Simulation summary

gas-phase dissociative ionization e⁻ + BMe3(PH3) → BMe3 + PH3⁺ + 2 e⁻ by ωB97M-V//ωB97X-D3(BJ) (remark: not checked against measurements) => reaction threshold energy from thermochemistry at 0 K 9.83 eV
gas-phase ion-pair formation e⁻ + PH2(NMe2) → PH(NMe2)⁺ + H⁻ + e⁻ by r2SCAN-D4//ωB97X-D3(BJ) (remark: not checked against measurements) => reaction threshold energy from thermochemistry at 0 K 9.11 eV
gas-phase ion-pair formation e⁻ + Ru(PhEt)(cod) → Ru(PhEt)⁻ + cod⁺ + e⁻, PhEt: ethylbenzene, cod: 1,5-cyclooctadiene by r2SCAN-D4//ωB97X-D3(BJ) (remark: not checked against measurements) => reaction threshold energy from thermochemistry at 0 K 11.49 eV
dissociative electron capture by gaseous BH$_3$(NH$_3$) to form atomic hydrogen and BH$_2$(NH$_3$)⁻ (a loose cluster of fragments) by r2SCAN-D4//ωB97X-D3(BJ) (remark: not checked against measurements) => reaction threshold energy from thermochemistry at 0 K 2.73 eV
dissociative electron attachment to gas-phase LaF$_2$ yielding LaF⁻ + F by PBE0-D3(BJ)//ωB97X-D3(BJ) (remark: not checked against measurements) => reaction threshold energy from thermochemistry at 0 K 5.79 eV
gas-phase ion-pair formation e⁻ + GeMe2F → GeMe2⁺ + F⁻ + e⁻ by CCSD(T)//ωB97X-D3(BJ) (remark: not checked against measurements) => reaction threshold energy from thermochemistry at 0 K 8.96 eV
the gas-phase dissociative ionization e⁻ + MoCl3Br → MoCl3 + Br⁺ + 2 e⁻ by ωB97M-V//ωB97X-D3(BJ) (remark: not checked against measurements) => reaction threshold energy from thermochemistry at 0 K 14.32 eV
dissociative electron capture by PH(OH) in the gas phase giving PH + OH⁻ by r2SCAN-D4//ωB97X-D3(BJ) (remark: not checked against measurements) => reaction threshold energy from thermochemistry at 0 K 2.11 eV
the gas-phase dissociative electron attachment e⁻ + Hf(CF3)(OMe)3 → Hf(OMe)3⁻ + CF3 by PBE0-D3(BJ)//ωB97X-D3(BJ) (remark: not checked against measurements) => reaction threshold energy from thermochemistry at 0 K 3.05 eV
the gas-phase dissociative electron attachment e⁻ + SiH2(OSiH3) → SiH(OSiH3)⁻ + H by r2SCAN-D4//ωB97X-D3(BJ) (remark: not checked against measurements) => reaction threshold energy from thermochemistry at 0 K 1.74 eV
gas-phase dissociative ionization e⁻ + ZnEt(nBu) → ZnEt⁺ + nBu + 2 e⁻ by B2GP-PLYP-D3(BJ)//ωB97X-D3(BJ) (remark: not checked against measurements) => reaction threshold energy from thermochemistry at 0 K 9.75 eV
gas-phase ion-pair formation e⁻ + NiCl2(NCMe) → NiCl(NCMe)⁺ + Cl⁻ + e⁻, NCMe: acetonitrile by PBE0-D3(BJ)//ωB97X-D3(BJ) (remark: not checked against measurements) => reaction threshold energy from thermochemistry at 0 K 7.10 eV
gas-phase ion-pair formation e⁻ + triazole → C2H2N3⁺ (SMILES C1=NC=N[N]1) + H⁻ + e⁻, parent molecule: 1,2,4-triazole by B2GP-PLYP-D3(BJ)//ωB97X-D3(BJ) (remark: not checked against measurements; a ground state's spin is unsure) => reaction threshold energy from thermochemistry at 0 K 14.32 eV
gas-phase dissociative electron attachment e⁻ + IrCp(CO)(N2) → IrCp(N2)⁻ + CO by r2SCAN-D4//ωB97X-D3(BJ) (remark: not checked against measurements) => reaction threshold energy from thermochemistry at 0 K 1.62 eV
gas-phase dissociative ionization e⁻ + HfF4(NHMe2) → HfF4⁺ + HNMe2 + 2 e⁻ by r2SCAN-D4//ωB97X-D3(BJ) (remark: not checked against measurements) => reaction threshold energy from thermochemistry at 0 K 14.91 eV
formation of the MoCl$_2$⁺/Cl⁻ ion pair in electron collisions with free MoCl$_3$ molecules by B2GP-PLYP-D3(BJ)//ωB97X-D3(BJ) (remark: not checked against measurements) => reaction threshold energy from thermochemistry at 0 K 9.04 eV
the gas-phase ion-pair formation e⁻ + SnH3(OSiMe3) → SnH3⁻ + OSiMe3⁺ (rearranged) + e⁻ by r2SCAN-D4//ωB97X-D3(BJ) (remark: not checked against measurements) => reaction threshold energy from thermochemistry at 0 K 8.12 eV
appearance of O⁺ from gaseous Mo(O)H under electron impact (co-products: MoH + 2 e⁻) by ωB97M-V//ωB97X-D3(BJ) (remark: not checked against measurements) => reaction threshold energy from thermochemistry at 0 K 19.59 eV
gas-phase dissociative electron attachment e⁻ + HNsBu2 → CH3CH2CH(CH3)NHC(CH3)CH2CH3 + H⁻, parent molecule: di-sec-butylamine by ωB97M-V//ωB97X-D3(BJ) (remark: not checked against measurements) => reaction threshold energy from thermochemistry at 0 K 3.04 eV
electron-impact dissociative attachment of C$_2$H$_3$ gas forming C$_2$H$_2$ and H⁻, parent molecule: vinyl radical by PBE0-D3(BJ)//ωB97X-D3(BJ) (remark: not checked against measurements) => reaction threshold energy from thermochemistry at 0 K 1.13 eV
electron-impact dissociative attachment of NiCl$_2$(AsH$_3$) gas forming NiCl(AsH$_3$) and Cl⁻ by PBE0-D3(BJ)//ωB97X-D3(BJ) (remark: not checked against measurements) => reaction threshold energy from thermochemistry at 0 K -0.44 eV
appearance of Br⁺ from gaseous RuClBr under electron impact (co-products: RuCl + 2 e⁻) by ωB97M-V//ωB97X-D3(BJ) (remark: not checked against measurements; includes a large, rough spin-orbit shift) => reaction threshold energy from thermochemistry at 0 K 14.88 eV
electron-impact ion-pair formation from gas-phase CH$_2$=CF giving CH$_2$C⁺ and F⁻, parent molecule: 1-fluorovinyl radical by ωB97M-V//ωB97X-D3(BJ) (remark: not checked against measurements) => reaction threshold energy from thermochemistry at 0 K 11.68 eV
appearance of H⁺ from gaseous GaH$_2$(AsH$_3$) under electron impact (co-products: GaH(AsH$_3$) + 2 e⁻) by ωB97M-V//ωB97X-D3(BJ) (remark: not checked against measurements) => reaction threshold energy from thermochemistry at 0 K 15.21 eV